Simulation summary

When a Ga atom (bonded to 5 O at 1.87 to 2.07 Å) in amorphous indium gallium oxide with an atomic In:Ga ratio of 1:2 (quenched sample no. 1, free of defects) is calculated with LAK on r²SCAN geometries (remark: such values missed their lab check; a learned potential made the glass), the C_Q(⁷¹Ga) is 17.7 MHz.
When a Ga atom (bonded to 5 O; to 4 O without the defect; 2.41 Å from the defect) at interstitial H (charge -1; as a hydroxyl; nearest metals Ga at 2.3 Å, Ga at 2.4 Å, Ga at 2.4 Å, Ga at 2.9 Å and Ga at 3.0 Å) in amorphous gallium zinc oxide with an atomic Ga:Zn ratio of 5:1 is calculated with LAK on r²SCAN geometries (remark: such values missed their lab check; a learned potential made the glass; metals trap two of the electrons, and in HSE06 such forms are almost never as stable as charge +1), the C_Q(⁷¹Ga) is 9.2 MHz.
We ran LAK on r²SCAN geometries on a Ga atom (bonded to 5 O at 1.83 to 2.31 Å) in InGaZnO4 (amorphous, quench rate = 3 K/ps) (quenched sample no. 1, free of defects) (remark: such values missed their lab check; a learned potential made the glass) and found that its C_Q(⁷¹Ga) is 16.3 MHz.
When a Ga atom (bonded to 4 O; 3.85 Å from the defect) at an O vacancy holding two H (charge 0; as two H on metals; the missing O was bonded to 1 Ga and 3 Zn; nearest metals Zn at 1.6 Å, Ga at 1.9 Å, Zn at 1.9 Å, Zn at 3.0 Å and Zn at 3.2 Å) in amorphous gallium zinc oxide with an atomic Ga:Zn ratio of 1:2 is calculated with LAK on r²SCAN geometries (remark: such values missed their lab check; a learned potential made the glass), the C_Q(⁷¹Ga) is 12.7 MHz.
We ran HSE06 on r²SCAN geometries on a Ga atom (bonded to 5 O; 3.56 Å from the defect) at an O vacancy holding one H (charge -1; as H on metal; the missing O was bonded to 3 Ga; nearest metals Ga at 2.1 Å, Ga at 2.2 Å, Ga at 2.3 Å, Ga at 3.1 Å and Ga at 3.7 Å) in amorphous indium gallium oxide with an atomic In:Ga ratio of 1:5 (remark: such values missed their lab check; a learned potential made the glass; metals trap two of the electrons, and in HSE06 such forms are almost never as stable as charge +1; includes a lasting rearrangement of the glass) and found that its C_Q(⁷¹Ga) is 20.6 MHz.
We ran LAK on r²SCAN geometries on a Ga atom (bonded to 5 O at 1.91 to 1.99 Å) in Ga2O3 in the amorphous phase (quenched sample no. 2, free of defects) (remark: such values missed their lab check; a learned potential made the glass) and found that its C_Q(⁷¹Ga) is 16.4 MHz.
When a Ga atom (bonded to 4 O; 2.56 Å from the defect) at an O vacancy (charge +2; the missing O was bonded to 1 In, 1 Ga and 2 Zn; nearest metals Zn at 2.1 Å, In at 2.5 Å, Ga at 2.6 Å, Zn at 2.7 Å and Zn at 3.5 Å) in amorphous In-Ga-Zn-O (In:Ga:Zn = 4:2:3) is calculated with LAK on r²SCAN geometries (remark: such values missed their lab check; a learned potential made the glass; includes a lasting rearrangement of the glass), the C_Q(⁷¹Ga) is 26.3 MHz.
We ran HSE06 on r²SCAN geometries on a Ga atom (bonded to 5 O; to 4 O without the defect; 3.70 Å from the defect) at an O vacancy (charge +2; the missing O was bonded to 2 In and 1 Ga; nearest metals In at 2.1 Å, In at 2.4 Å, Ga at 2.6 Å, Ga at 3.6 Å and In at 3.7 Å) in amorphous indium gallium oxide with an atomic In:Ga ratio of 1:1 (remark: such values missed their lab check; a learned potential made the glass; includes a lasting rearrangement of the glass) and found that its C_Q(⁷¹Ga) is 20.6 MHz.
When a Ga atom (bonded to 4 O; 3.71 Å from the defect) at interstitial H (charge -1; as a hydroxyl; nearest metals Zn at 2.3 Å, Ga at 2.5 Å, Ga at 2.5 Å, Zn at 2.6 Å and Zn at 2.8 Å) in amorphous In-Ga-Zn-O (In:Ga:Zn = 2:1:2) is calculated with HSE06 on r²SCAN geometries (remark: such values missed their lab check; a learned potential made the glass; metals trap two of the electrons, and in HSE06 such forms are almost never as stable as charge +1), the C_Q(⁷¹Ga) is -15.7 MHz.
When a Ga atom (bonded to 5 O at 1.88 to 2.02 Å) in amorphous gallium zinc oxide with an atomic Ga:Zn ratio of 1:1 (quenched sample no. 2, free of defects) is calculated with LAK on r²SCAN geometries (remark: such values missed their lab check; a learned potential made the glass; the sign means little, as η is near 1), the C_Q(⁷¹Ga) is 12.6 MHz.
We ran LAK on r²SCAN geometries on a Ga atom (bonded to 4 O at 1.83 to 1.91 Å) in amorphous In-Ga-Zn-O (In:Ga:Zn = 1:3:6) (quenched sample no. 1, free of defects) (remark: such values missed their lab check; a learned potential made the glass) and found that its C_Q(⁷¹Ga) is 21.3 MHz.
We ran r²SCAN on a Ga atom (bonded to 5 O; 3.97 Å from the defect) at an O vacancy holding two H (charge 0; as two H on metals; the missing O was bonded to 2 In and 1 Zn; nearest metals In at 2.0 Å, Zn at 2.3 Å, In at 2.4 Å, Ga at 2.8 Å and Ga at 3.4 Å) in amorphous In-Ga-Zn-O (In:Ga:Zn = 3:2:1) (remark: such values missed their lab check; a learned potential made the glass) and found that its C_Q(⁷¹Ga) is 11.8 MHz and its EFG asymmetry parameter η is 0.78.
We ran HSE06 on r²SCAN geometries on a Ga atom (bonded to 5 O; 3.88 Å from the defect) at interstitial H (charge -1; as a hydroxyl; nearest metals Ga at 2.3 Å, In at 2.6 Å, Ga at 2.7 Å, In at 3.0 Å and Ga at 3.5 Å) in amorphous indium gallium oxide with an atomic In:Ga ratio of 2:1 (remark: such values missed their lab check; a learned potential made the glass; it may ionize in a larger cell; metals trap two of the electrons, and in HSE06 such forms are almost never as stable as charge +1; includes a lasting rearrangement of the glass) and found that its C_Q(⁷¹Ga) is -25.3 MHz.
We ran LAK on r²SCAN geometries on a Ga atom (bonded to 5 O at 1.85 to 2.05 Å) in amorphous In-Ga-Zn-O (In:Ga:Zn = 1:2:1) (quenched sample no. 4, free of defects) (remark: such values missed their lab check; a learned potential made the glass) and found that its C_Q(⁷¹Ga) is 16.6 MHz.
When a Ga atom (bonded to 4 O; 3.50 Å from the defect) at an O vacancy (charge +2; the missing O was bonded to 1 In and 2 Ga; nearest metals Ga at 2.2 Å, In at 2.6 Å, Ga at 3.0 Å, Zn at 3.4 Å and In at 3.5 Å) in amorphous In-Ga-Zn-O (In:Ga:Zn = 1:3:2) is calculated with LAK on r²SCAN geometries (remark: such values missed their lab check; a learned potential made the glass; includes a lasting rearrangement of the glass), the C_Q(⁷¹Ga) is 14.9 MHz.
We ran r²SCAN on a Ga atom (bonded to 5 O; to 4 O without the defect; 3.61 Å from the defect) at interstitial H (charge -1; as H on metal; nearest metals Zn at 1.7 Å, Zn at 1.8 Å, Zn at 1.9 Å, Ga at 3.1 Å and Ga at 3.5 Å) in amorphous Ga-Zn oxide (Ga:Zn = 2:1) (remark: such values missed their lab check; a learned potential made the glass; usually not the lowest form at this charge; includes a lasting rearrangement of the glass; the sign means little, as η is near 1) and found that its C_Q(⁷¹Ga) is 15.2 MHz and its EFG asymmetry parameter η is 0.94.
We ran r²SCAN on a Ga atom (bonded to 4 O; 3.17 Å from the defect) at interstitial H (charge +1; as a hydroxyl; nearest metals Ga at 2.4 Å, In at 2.6 Å, In at 2.9 Å, Zn at 3.0 Å and Ga at 3.1 Å) in amorphous In-Ga-Zn-O (In:Ga:Zn = 2:3:1) (remark: such values missed their lab check; a learned potential made the glass; includes a lasting rearrangement of the glass) and found that its C_Q(⁷¹Ga) is 21.2 MHz and its EFG asymmetry parameter η is 0.39.
When a Ga atom (bonded to 5 O at 1.88 to 2.06 Å) in amorphous In-Ga-Zn-O (In:Ga:Zn = 1:4:1) (quenched sample no. 1, free of defects) is calculated with r²SCAN (remark: such values missed their lab check; a learned potential made the glass), the C_Q(⁷¹Ga) is 26.5 MHz and the EFG asymmetry parameter η is 0.17.